DFT results

| crystal | space group | system | theory | remark | result |
|---|---|---|---|---|---|
| a Ga vacancy near the interface of SiO2 on GaN(1-100) | - | 3.4 Å into the GaN from interface 2, at a site bonded to 4 N | HSE | one site in one model; the defect moves or rebonds away from this site | integrated spin density in charge state +3 0.00 μB; smallest N-N interatomic distance across the vacant site (charge state +3) 1.12 angstrom |
| beta-Si3N4 | P63/m | Fe_i, charge q = 0, 2S = 2 | r²SCAN | rough, as an atom is too loosely held to be harmonic | harmonic iron–nitrogen stretch constant for the 6 closest nitrogen atoms 0.7 eV/Å² |
| SiH2I2* dissociation into SiHI2* and H* on the Si-terminated (112) surface of tetragonal WSi2 with 8.0 preadsorbed Cl atoms per nm² | - | surface cell area 1.24 nm² | rev-vdW-DF2 | this method missed its lab check on clean surfaces' barriers; the surface itself rearranges; the layer rearranges into a lower form than its reference; the layer has a lower arrangement that the search missed; counts from the reactant's rearranged layer; the top may be too high, as its layer is in a higher form than the reactant's; may include a further rebuilding of the surface; no saddle was found on the path | barrier along the proposed path, relative to the adsorbed reactant 1.34 eV; energy at the proposed path's maximum minus that of the non-interacting adsorbed products 0.65 eV |
| cubic Y2O3 | Ia-3 | Ge on Y's site next to interstitial H, charge 0, on the Y site with 6 O at 2.28 Å, atom: O with 3 Y at 2.14 to 2.25 Å, 2.7 Å from the defect | r2SCAN ΔSCF | such values missed their lab check | O 1s BE shift vs. pristine crystal -0.69 eV; initial-state component of the oxygen 1s XPS chemical shift, referenced to the defect-free host -0.55 eV; final-state contribution to the O 1s core-level shift relative to the perfect crystal -0.14 eV |
| planar-constrained hexagonal h-GaN with 25% of the cations replaced by Cr | - | stress-free, Ga36Cr12N48 SQS supercell, one configuration | GGA-PBEsol | not checked against measurements; an electronic state is unsure | lattice constant a 3.362 angstrom; c-axis lattice constant 4.459 angstrom |
| Br_Se-doped wurtzite CdSe (P63mc, 6.25% of Se sites, 1.1×10²¹ cm⁻³) | - | periodic impurity array (q = 0), undoped r2SCAN+rVV10 latt. params., w/o SOC | TASK on r2SCAN geometries | the same calculation in HSE06 missed its lab check | theoretical host band gap change from the same number of free electrons alone (jellium countercharge, no dopant atoms) -0.087 eV; optical band gap widening (undoped host, same electron concentration, jellium background) 1.340 eV; optical effective mass of the undoped host with the same number of electrons added in a jellium background 0.468 mₑ; Drude plasma frequency of the pristine host with the same electron concentration and a uniform compensating background 1.80 eV |
| Ta in place of one Si atom in the top plane of the Si-terminated ZrSi2(021) surface | - | axes c < a < b | RPBE on rescaled rev-vdW-DF2 geometries | the same calculation in rev-vdW-DF2 missed its lab check on pure metals | energy to replace one silicon atom with tantalum using the elemental solids as reservoirs 2.77 eV; solute segregation energy (zero at the corresponding site 5.6 Å deep, negative where this site is more stable) 0.92 eV |
| MoO2F2 adsorbed on Mo(110) precovered with 10.7 CO per nm² | - | 1.12 nm² cell | rev-vdW-DF2 | this method missed its lab check on clean surfaces | adsorption energy, with more negative values meaning stronger binding -2.43 eV |
| amorphous In-Ga oxide (In:Ga = 1:1) | - | O atom (bonded to 3 Ga; 3.01 Å from the defect) at an O vacancy (charge +2; the missing O was bonded to 1 In and 2 Ga; nearest metals Ga at 1.9 Å, Ga at 2.1 Å, In at 2.4 Å, In at 3.4 Å and In at 3.6 Å) | r²SCAN | such values missed their lab check; a learned potential made the glass | C_Q(¹⁷O) 6.23 MHz; asymmetry parameter η of the electric field gradient tensor 0.25 |
| wurtzite AlN | P63mc | B on Al's site next to C on N's site, charge +2, spin 1/2, about Cs symmetry, nucleus: Al with 4 N at 1.88 to 1.93 Å, 4.97 Å from the atom with the most spin, mean of 2 alike | HSE | the isotropic part lacks core polarization | ²⁷Al isotropic hyperfine coupling constant 4.45 MHz; axial part b of the aluminum-27 hyperfine interaction (A∥ = A_iso + 2b) 0.57 MHz |
| reaction of Ni(tmeda)Cl2 with Cl in the gas phase to form Ni(CH3N(CH2)CH2CH2N(CH3)CH3)Cl2 + HCl | - | tmeda: tetramethylethylenediamine | PW6B95-D3(BJ)//ωB97X-D3(BJ) | the same calculation in ωB97M-V missed its lab check on activation energies; spin-contaminated; part of the path wasn't followed, so the barrier may be higher; a lower saddle may exist | Δ‡H at 298 K (doublet PES, referenced to separated reactants) 41.8 kJ mol⁻¹ |
| initially clean buckled-dimer Si(100)-p(2×2) with 13.5 F atoms added per nm² | - | one impact of a neutral 25 eV Ne atom, target at 0 K, bombarded at normal incidence, line of incidence 0.72 Å from F (1.0 Å above the surface) and 1.81 Å from Si (0.2 Å deep), depth zero at the highest host atom, negative on the vacuum side | r2SCAN molecular dynamics | one trajectory, not a mean | potential energy gained by the system at time 27.4 fs 5.05 eV; potential energy gained by the system at time 34.4 fs 10.68 eV; potential energy gained by the system at time 51.6 fs 10.41 eV; potential energy gained by the system at time 80.6 fs 14.19 eV; potential energy gained by the system at time 121.5 fs 12.82 eV; potential energy gained by the system at time 148.1 fs 13.02 eV |